DFT results

When the Na<sub>2</sub>LiN<sub>3</sub>O<sub>6</sub>(010) surface (Imm2) (15.4-Å-thick slab) is calculated with r²SCAN+rVV10 (remark: doubtful: it includes the strain energy of another functional's geometry), the surface energy is 0.36 J/m2.
When the (111) face of K (potassium) (Im-3m) (12.2-Å-thick slab) is calculated with PET-OMAD-S (machine-learned potential), the surface energy is 0.11 J/m2. As measured, K (bcc, Im-3m) has a mean surface energy of 0.149 J/m².
We ran PBEsol on the NiFe(10-10) surface (R-3m) (3.6-Å-thick slab) and found that its surface energy is 2.66 J/m2.
When the ordered PbSe<sub>0.5</sub>Te<sub>0.5</sub>(11-20) surface (R-3m) (9.0-Å-thick slab) is calculated with PET-MAD-S 1.6 (machine-learned potential), the surface energy is 0.27 J/m2.
We ran MACE-MPA-0 (machine-learned potential) on the B1 indium nitride(001) surface (11.8-Å-thick slab) and found that its surface energy is 0.73 J/m2.
We ran PBEsol on the PbSnSeTe(11-20) surface (R3m) (8.9-Å-thick slab) (remark: doubtful: it includes the strain energy of another functional's geometry) and found that its surface energy is 0.32 J/m2.
When the Ni<sub>3</sub>Sn(100) surface (Pmmn) (4.3-Å-thick slab) is calculated with MACE-MPA-0 (machine-learned potential), the surface energy is 1.26 J/m2.
We ran PBE on the (11-20) surface of MoRu (P-6m2) (6.9 Å film) and found that its surface energy is 2.69 J/m2.
We ran CHGNet 0.3.0+D3(BJ) (machine-learned potential) on the ordered KCl<sub>0.5</sub>Br<sub>0.5</sub>(11-20) surface (R-3m) (9.2-Å-thick slab) and found that its surface energy is 0.32 J/m2.
When the (11-20) surface of InAl2As3 (P3m1) (8.2 Å film) is calculated with PBE (remark: doubtful: it includes the strain energy of another functional's geometry), the surface energy is 0.56 J/m2.
When the FeCo<sub>4</sub>(100) surface (C2/m) (10.7-Å-thick slab) is calculated with PBE (remark: doubtful: it includes the strain energy of another functional's geometry), the surface energy is 2.83 J/m2.
We ran r²SCAN on the (010) surface of Cd2SiO4 (Pbam) (9.7 Å film) and found that its surface energy is 1.45 J/m2.
When the (10-10) surface of HfMoP (P-62m) (6.0 Å film) is calculated with PBEsol (remark: doubtful: it includes the strain energy of another functional's geometry), the surface energy is 2.60 J/m2.
We ran r²SCAN on the Mg<sub>5</sub>CdO<sub>6</sub>(100) surface (C2/m) (9.2-Å-thick slab) (remark: doubtful: it includes the strain energy of another functional's geometry) and found that its surface energy is 2.47 J/m2.
When the C11b niobium disilicide(001) surface (I4/mmm) (16.4-Å-thick slab) is calculated with r²SCAN (remark: doubtful: it includes the strain energy of another functional's geometry), the surface energy is 1.76 J/m2.
We ran PBEsol on the M'-yttrium tantalate(010) surface (P2/c) (5.4-Å-thick slab) and found that its surface energy is 0.69 J/m2.
We ran PBE on the (11-20) surface of ZnSiN2 (P3m1) (6.1 Å film) and found that its surface energy is 0.95 J/m2.
We ran PBEsol on the bronze-phase titanium dioxide(001) surface (18.8-Å-thick slab) and found that its surface energy is 0.56 J/m2. Experiment gives TiO2 (rutile, P42/mnm) a mean surface energy of 2.2 J/m² (surface enthalpy).
When the LiMgPdSn-type RuFeCoSi(110) surface (8.0-Å-thick slab) is calculated with LDA, the surface energy is 2.48 J/m2.
When the L12 FePd<sub>3</sub>(111) surface (9.0-Å-thick slab) is calculated with r²SCAN (remark: doubtful: it includes the strain energy of another functional's geometry), the surface energy is 1.60 J/m2.
We ran PET-OMat-S (machine-learned potential) on the RuNiGe<sub>2</sub>(100) surface (Pmn2<sub>1</sub>) (4.7-Å-thick slab) and found that its surface energy is 1.43 J/m2.
We ran LDA on the (111) surface of Li2O (Fm-3m) (15.9 Å film) (remark: doubtful: it includes the strain energy of another functional's geometry) and found that its surface energy is 0.83 J/m2.
We ran PW91 on the 2H-silver(0001) surface (19.1-Å-thick slab) and found that its surface energy is 0.88 J/m2. Experiment gives Ag (Fm-3m) a mean surface energy of 1.14 J/m² (crystal-vapor).
When the (100) surface of ZrTiO4 (I-4m2) (7.8 Å film) is calculated with SevenNet-l3i5+D3(BJ) (machine-learned potential), the surface energy is 0.87 J/m2.
When the (10-10) surface of wurtzite InSb (P63mc) (8.1 Å film) is calculated with PBE, the surface energy is 0.30 J/m2.
When the (10-10) surface of Sc2AlN3 (P-3m1) (10.7 Å film) is calculated with PBE (remark: doubtful: it includes the strain energy of another functional's geometry), the surface energy is 3.00 J/m2.
When the ordered Hf<sub>0.5</sub>Zr<sub>0.5</sub>O<sub>2</sub>(100) surface (Cmmm) (3.4-Å-thick slab) is calculated with r²SCAN, the surface energy is 2.26 J/m2.
We ran PET-OMat-S (machine-learned potential) on the (100) surface of NaFeAs (P4/nmm) (3.9 Å film) and found that its surface energy is 0.65 J/m2.
We ran PBEsol on the (11-20) face of Ba<sub>2</sub>N (dibarium nitride) (R-3m) (5.9-Å-thick slab) and found that its surface energy is 0.40 J/m2.
We ran PBE on the HfZrCN(11-20) surface (R3m) (6.5-Å-thick slab) and found that its surface energy is 3.03 J/m2.
We ran PBEsol on the Be<sub>2</sub>BiI(11-20) surface (P3m1) (4.1-Å-thick slab) (remark: doubtful: the cells may differ in a second way, such as a distortion that only some of them made, so their differences needn't come from the stated change) and found that its surface energy is 0.19 J/m2.
We ran EAM (force field) on the (100) surface of TaWMo (Fmm2) (8.0 Å film) and found that its surface energy is 2.62 J/m2.